Simulation summary

formula; symmetry; system; method; calculated VBM–CBM gap [eV]; measured
SrClBr; P4/nmm; -; DFT-HSE06; 5.40; -
Sr4Sb2O; I4mm; uniaxial [001] strain of -2%; DFT-HSE06; 1.48; -
ScOBr; P4/nmm; -; GW (G0W0@r2SCAN); 6.10; -
Cs2Ac2SeS3; Pm; uniaxial [100] strain of +1.6%; DD-RSH-CAM; 4.24; -
antiperovskite La3InO; Pm-3m; at 1 GPa; DFT-HSE06; 0.00; La3InO (perovskite, Pm-3m) at ambient pressure: band gap 0 eV (a metal, no gap)
HgPSeS2; C2/m; -; DFT (LDA); 0.33; -
CsO4I; F-43m; -; DFT-PBEsol; 2.44; -
NaLiAu2Pb2Te4; P2; -1% uniaxial strain along [100]; DD-r2SCANH; 1.54; -